With PBEsol, we obtain for Mg4Sb2O (space group I4/mmm) a formation energy of -1.0 eV per atom. With PBEsol, we obtain for the neutral V_Ge defect (site 3 of 5) in SiGe5N8 (space group Pm, monoclinic) (28-atom cell, chemical potentials of the pure elements) an E_f of 9.4 eV.